Calculated properties

GLLB-SC predicts that a sheet of GeSnS2Se2 (+2.4% uniaxial strain along a shortest lattice vector, other dimensions held) has a hole mass (harmonic mean over directions) of 0.522 m_e.

PBE predicts that orthorhombic CN₄Si₂ (space group Aea2) (remark: doubtful) has a hole mass (harmonic mean over directions) of 1.971 m_e.

PBEsol predicts that Sn2GeSiO8 (space group Pmmm) (+4.5% shear strain between [010] and [100]) has a hole mass (harmonic mean over directions) of 1.638 m_e, an energy relative to the unstrained cell of 8.668 meV/atom and a shear stress of 5.892 GPa.

rSCAN gives orthorhombic GeO₄Sn (space group Pmmm) a hole mass (harmonic mean over directions) of 1.640 m_e.

PBE+D3(BJ) gives WMoSe2Te2 (space group P3m1) (-1.5% biaxial strain in the (0001) plane, other dimensions held) a hole mass (harmonic mean over directions) of 1.153 m_e, an energy relative to the unstrained cell of 6.557 meV/atom and a mean in-plane stress, positive in tension of -3.156 GPa.

r2SCAN gives defect chalcopyrite mercury selenogallate (space group I4̄) (-3% equibiaxial strain in (110), other strain components zero) a hole mass (harmonic mean over directions) of 0.274 m_e, an energy relative to the unstrained cell of 15.31 meV/atom and a mean in-plane stress, positive in tension of -3.236 GPa.

LDA gives PbMgSSe (space group P-6m2) a hole mass (harmonic mean over directions) of 0.437 m_e.

PBE+D3 gives Al4B3P7 (space group Cm) (+1% biaxial strain in the (001) plane) (remark: doubtful) a hole mass (harmonic mean over directions) of 0.343 m_e.

PBE predicts that monoclinic AlInO₃ (space group Cm) (remark: doubtful) has a hole mass (harmonic mean over directions) of 2.995 m_e.

PBE+U predicts that KScHf2O6 (space group Pmm2) (remark: doubtful) has a hole mass (harmonic mean over directions) of 2.078 m_e.

r2SCAN+rVV10 predicts that PbSbS2Br (space group C2/m) has a hole mass (harmonic mean over directions) of 0.819 m_e, a shear modulus (Hill average) of 12.53 GPa, a Young's modulus (Hill average) of 33.42 GPa, a Poisson's ratio (Hill average) of 0.333 and a longitudinal speed of sound in a polycrystal of 2.998 km/s.

PBE predicts that trigonal GaIn₅P₆ (space group P3m1) has a hole mass (harmonic mean over directions) of 0.147 m_e.

r2SCAN+rVV10 predicts that monoclinic Al₈S₃Se₅ (space group Cm) has a hole mass (harmonic mean over directions) of 0.584 m_e.

GFN1-xTB (tight binding) predicts that a nanosheet of MoSe₄W (biaxial strain ε∥ = -1.6%) has a hole mass (harmonic mean over directions) of 0.994 m_e, an energy relative to the unstrained cell of 5.662 meV/atom and a mean in-plane stress, positive in tension of -1.837 N/m.

PBEsol gives monoclinic Ge₂O₈SiSn (space group C2/m) a hole mass (harmonic mean over directions) of 1.338 m_e.

r2SCAN gives Tl3GeF7 (space group P4/mbm) (+1.6% biaxial strain in the (001) plane) a hole mass (harmonic mean over directions) of 1.220 m_e, an energy relative to the unstrained cell of 0.631 meV/atom and a mean in-plane stress, positive in tension of 0.650 GPa.

PBEsol gives monoclinic Al₂GaInSe₆ (space group Pm) a hole mass (harmonic mean over directions) of 0.726 m_e.

PBEsol gives hexagonal Be₂ClLaN₂ (space group P6̄m2) (remark: doubtful) a hole mass (harmonic mean over directions) of 1.967 m_e.

LDA predicts that tetragonal MgGeO₃ (magnesium metagermanate) (space group P4mm) (under 0.5 GPa) (remark: doubtful) has a hole mass (harmonic mean over directions) of 1.143 m_e.

PBE predicts that cubic Al₃InN₄ (space group Pm3̄m) (remark: doubtful) has a hole mass (harmonic mean over directions) of 0.417 m_e.

revPBE+D3(BJ) gives Ga4NP3 (space group P-4m2) (+6.75% shear strain between [100] and [001]) a hole mass (harmonic mean over directions) of 0.196 m_e, an energy relative to the unstrained cell of 17.51 meV/atom and a shear stress of 4.634 GPa.

SCAN gives HfGeSi2O8 (space group P3m1) a hole mass (harmonic mean over directions) of 1.994 m_e.

PBE+D3(BJ) predicts that monoclinic Mg₇O₈Zn (space group P2/m) (under 3 GPa) has a hole mass (harmonic mean over directions) of 2.401 m_e.

r2SCAN+rVV10 gives Mg3Zn2O5 (space group R-3m) (at 2 GPa) a hole mass (harmonic mean over directions) of 1.217 m_e.